Calculated properties

| formula | space group | case | method | calculated band-gap energy [eV] | lab value |
|---|---|---|---|---|---|
| arsenopyrite-type RuSbS | - | +1.5% uniaxial deformation along [010], cell otherwise fixed | GLLB-SC | 1.45 | - |
| In$_{2}$GaAlO$_{6}$ | P$\bar{6}$m2 | [0001]–[11$\bar{2}$0] shear strain: +3% | GGA-PBE | 1.59 | - |
| Mg$_{4}$As$_{2}$S | P4/mmm | - | GGA-PBEsol | 0.00 | - |
| RbYCdN2 | P-4m2 | - | TPSS | 0.27 | - |
| TiSnS$_{4}$ | - | two-dimensional structure | r²SCAN | 0.33 | - |
| TaSbO$_{5}$ | Pm | (001) biaxial strain, ε$_{∥}$ = -4.5%, ε$_{⊥}$ = 0 | RPBE | 1.96 | - |
| Hf2TiSiO8 | I-4m2 | - | LAK | 4.23 | - |
| zincblende boron nitride | - | at 4.5 gigapascals | HSE | 5.80 | BN (cubic, F-43m) at ambient pressure: band gap = 6.1 eV (single crystal, indirect, absorption onset, reflectance and transmittance) |
| PZT 50/50 | Pmm2 | - | HSE | 3.68 | - |
| cubic cesium antimonide | Fm$\bar{3}$m | -1.2% [110] uniaxial strain | HSE06@PBE | 1.51 | unstrained Cs3Sb (DO3, Fm-3m): band gap = 1.6 eV |
| alumina | R3m | -1.2% [0001] uniaxial strain | PBE+D4 | 4.18 | unstrained Al2O3 (α, R-3c): band gap = 8.8 eV (direct) |
| GaAs | F-43m | on the lattice of GaP | PBE0 | 2.58 | unstrained GaAs (cubic, F-43m): band gap = 1.4 eV (298 K) |